We ran HSE06 on PbZnInF$_7$ (space group #1) and found that its calculated bandgap energy is 5.75 eV. We ran r2SCAN+U on Tl$_2$Mn(H$_2$P$_2$O$_7$)$_2$·2H$_2$O (space group #2) (remark: the magnetic order is undecided) and found that its highest magnetic moment on any atom is 4.28 μ_B, its spontaneous magnetization is 0.15 T and its energetic preference for ferromagnetism over the lowest-lying alternative ordering is 0.0 meV per magnetic atom. When CuBS (space group #160) is calculated with PBE, the formation energy per atom is 0.11 eV/atom. We ran r²SCAN on KZn2(BO3)Cl2 (space group R32) and found that its V/N is 20.7 Å³/atom.